Calculated properties

formula; space group; system; theory; remark; Hf 4f core-level shift relative to the perfect crystal [eV]
monoclinic HfO2; P21/c; Te on O's site, charge 0, on the O site with 3 Hf at 2.04 to 2.14 Å, atom: Hf with 6 O at 2.02 to 2.38 Å and 1 Te at 2.58 Å, 2.6 Å from the defect; PBEsol ΔSCF on r2SCAN geometries; "such values missed their lab check, which had only other elements; the frozen core may make Hf's shifts 10 to 20% too large"; -0.46